Nb on Hf's site next to interstitial F in monoclinic HfO2 [P21/c] (charge +1, spin 1/2, about C1 symmetry, nucleus: O with 1 F at 2.09 Å, 3 Hf at 2.18 to 2.23 Å and 1 O at 2.23 Å, with the most spin) was studied in DD-PBE0 on HSE06 geometries, where its ¹⁷O Fermi contact term equals -61.2 MHz, its ¹⁷O dipolar hyperfine coupling T (A∥ = a_iso + 2T) equals -114 MHz, its ¹⁷O quadrupole coupling constant equals -11.3 MHz and its N↑ − N↓ in the atom's Voronoi cell equals 0.709 electrons.